ordered WS1.25Se0.75 in Cm, ordered Cm structure with 40% unlike-atom pairs by GFN1-xTB (tight binding) -> energy difference ΔE with respect to the Cm arrangement having 35% dissimilar-atom pairs 1.468 meV per atom
MgMnTe2 in Cm by PBEsol (remark: doubtful) -> harmonic average of the effective mass of holes over crystal directions 0.678 m_e
HfWO5 in Pmn21 by r2SCAN+rVV10 (remark: doubtful: it includes the strain energy of another functional's geometry) -> formation energy -2.89 eV per atom
Mg2SnSiO6 in R3 by MACE-MPA-0 (machine-learned potential) (remark: without LO-TO splitting) -> highest optical phonon frequency at Γ 679 1/cm
CaMgFeH6 in F-43m by PBE -> volume 8.5 Å^3/atom
TiMoN2 in P-3m1 by PET-OMAD-S (machine-learned potential) -> volume 9.6 Å^3/atom
AuCrTe2 in P-3m1 by vdW-DF-cx -> density of states N(E) averaged over approximately EF ± 0.2 eV 0.368 states/eV per atom, Fermi-surface average of vF 5.209 10⁵ m/s, spin polarization ratio near the Fermi energy 25.62 %, largest local magnetic moment (spin contribution) 3.122 Bohr magnetons
BiSbSeTe2, ultrathin sheet, -1.5% uniaxial strain along the shortest lattice vector by PBEsol -> lattice constant a 4.146 Å, cell length b 7.333 Å, mean nearest-neighbour distance 2.970 Å, vertical distance between the top and bottom atoms 7.174 Å, shortest Bi–neighbor distance in the first coordination shell 3.029 Å, maximum distance from Bi to its first-shell neighbors 3.057 Å
LiBiSCl2 in Cmcm by r2SCAN+D3(BJ) -> calculated lowest direct band-gap energy E_dir 2.822 eV
carbon, ultrathin sheet, under an in-plane biaxial strain of +2% by PBEsol -> average in-plane stress (tensile positive) 7.754 N/m
ordered VGe0.5Sn0.5 in R3m by PBE -> calculated band gap 0.00 eV
GaY2BN4 in Pm by PBE -> calculated lowest direct band-gap energy E_dir 1.902 eV